Calculations on PtLi2Sb in F-43m with r²SCAN+rVV10 yield a bulk modulus B0 of 92 GPa.

Calculations on Zn2SnSiN4 in Pc with the study of doping limits (r²SCAN+rVV10, against HSE06's band edges) yield a Fermi-level limit for hole doping, measured upward from the top of the valence band of 1.06 eV and an EC − EF at the n-type doping limit of 0.24 eV.